Calculated properties

| compound | space group | system | theory | remark | result |
|---|---|---|---|---|---|
| cadmium diarsenide | I4$_1$22 | (001) in-plane biaxial strain of +1% | B3LYP | - | calculated E$_g$ (direct) 1.780 eV |
| Sn$_2$Si$_4$C$_3$Ge$_3$ | P3m1 | +1.6% axial strain in the [1$\bar{1}$00] direction | rev-vdW-DF2 | - | strain averaged over the two transverse directions -0.286 % |
| ZrSiC$_2$ | P3m1 | (0001) in-plane biaxial strain of -1.6% | r²SCAN | doubtful | relative permittivity ε$_r$ (electronic contribution, averaged over directions) 13.18; n$_{avg}$ (long-wavelength limit, mean over directions) 3.631 |
| SnSi$_3$Ge$_4$ | P$\bar{4}$3m | (001) in-plane biaxial strain of +2% | GFN1-xTB (tight binding) | without LO-TO splitting | top zone-centre optical mode 322 cm-1 |